Simulation summary

W2CoPt2Ni (space group P4mm) by PBEsol => elastic constant C13 209.7 GPa, elastic constant C33 370.7 GPa, elastic constant C44 180.5 GPa, largest spin moment on one atom 1.812 μB, Poisson's ratio (Hill average) 0.289, longitudinal speed of sound in a polycrystal 5.120 km/s
Hf3ZrS3Se5 (space group Cm) by r2SCAN+D3(BJ) => formation energy -1.7 eV per atom
rhombohedral InCsS₂ (space group R3̄m, #166) by MACE-MPA-0 (machine-learned potential) (remark: without LO-TO splitting) => highest zone-center phonon 261 cm⁻¹
beta-tungsten oxide (W₁₀O₂₉), +2.4% [001]/[010] shear strain by HSE06 (remark: doubtful: the cell isn't fully relaxed) => density of states within about 0.4 eV of the Fermi level 0.086 states/eV per atom, energy relative to the unstrained cell 0.811 meV/atom, shear stress 1.520 GPa
tetragonal Pb₄SnS₃Se₂ (space group I4/mmm, #139) by PET-OMat-S (machine-learned potential) => lowest optical phonon at the zone centre (negative if imaginary) -93.60 cm⁻¹
orthorhombic Pd₂GeSi (space group Pmma, #51) by r2SCAN => density of states within about 0.2 eV of the Fermi level 0.231 states/eV per atom
tetragonal GaPt₆Ge (space group I4̄2m, #121), +1.6% equibiaxial strain in (001) by HSE06 => volume 15 Å³ per atom
CaGeH6 (space group R-3) by r2SCAN+D3(BJ) => volume 10 Å³ per atom
rhombohedral Cd₄PbTe₅ (space group R3m, #160) by TASK => electron effective mass 0.21 electron masses
Fe3AlInSi3 (space group P-1), +1% biaxial strain in the (001) plane by HSE06 => theoretical band gap 0.9 eV
rhombohedral GaCu₂Ba (space group R3̄m, #166) by TM => density of states within about 0.2 eV of the Fermi level 0.531 states/eV per atom, mean Fermi velocity 5.453 10⁵ m/s
hexagonal Co₁₃Ti₃ (space group P6̄m2, #187) by r2SCAN (remark: doubtful) => theoretical band gap 0.0 eV
monoclinic TlNiS (space group C2/m, #12) by PBEsol => density of states within about 0.2 eV of the Fermi level 0.338 states/eV per atom, shear modulus (Hill average) 7.72 GPa, Young's modulus (Hill average) 21.74 GPa, Poisson's ratio (Hill average) 0.408, longitudinal speed of sound in a polycrystal 2.441 km/s, transverse speed of sound in a polycrystal 0.964 km/s
cubic PbCo₂Nb (space group Fm3̄m, #225), lattice parameters set to NbCo₂Sn values by SCAN => theoretical band gap 0.0 eV
SrGaSiH (space group P3m1), -2.4% biaxial strain in the (10-10) plane by r2SCAN (remark: doubtful) => hole mass (harmonic mean over directions) 0.910 m_e
hexagonal Xe (xenon) (space group P6₃/mmc, #194) by r2SCAN+D3(BJ) => median energy of the optical transitions 10.81 eV, energy relative to the bcc structure -7.92 meV/atom